compound	symmetry	system	functional	remark	surface energy per unit area [J/m2]
pyrite-type MgTe2	Pa-3	(110) surface, 9.9 Å film	revTPSS	doubtful: it includes the strain energy of another functional's geometry	0.47
monoclinic Zn₆Au₂Pd	C2/m	(100) surface plane, 16.7 Å film	r2SCAN meta-GGA	-	1.24
monoclinic Ni₇Fe₅	C2/m	(100) surface plane, 15.8 Å film	WC	doubtful: it includes the strain energy of another functional's geometry	2.90
rhombohedral LaCsTe₂	R3̄m	(112̄0) surface plane, 14.1 Å film	r²SCAN+D3(BJ)-ATM	-	0.51
tetragonal Ga₂Co₅Mn	I4/mmm	(100) surface plane, 10.0 Å film	DFT (PBEsol)	-	2.04
tetragonal Cu₂Ti₃	I4/mmm	(101) surface plane, 12.0 Å film	HSEsol	doubtful: it includes the strain energy of another functional's geometry	2.39
monoclinic Zr₅CaN₆	C2/m	(010) surface plane, 14.6 Å film	HISS	doubtful: it includes the strain energy of another functional's geometry	3.42
BaAl2Si2	I4/mmm	(101) surface, 16.0 Å film	SOGGA	-	0.90
cubic MoW₂Nb	Fm3̄m	(110) surface plane, 4.5 Å film	SOGGA	doubtful: it includes the strain energy of another functional's geometry	3.30
monoclinic ZnSb₂	P2₁/c	(001) surface plane, 4.3 Å film	r²SCAN+D3(BJ)+SOC	doubtful: it includes the strain energy of another functional's geometry	0.55
BaSr2Ga2Si2	Immm	(010) surface, 12.1 Å film	DFT (PBEsol)	-	0.93
ThRh2B2C	I4/mmm	(100) surface, 3.8 Å film	r²SCAN+SOC	doubtful: it includes the strain energy of another functional's geometry	2.13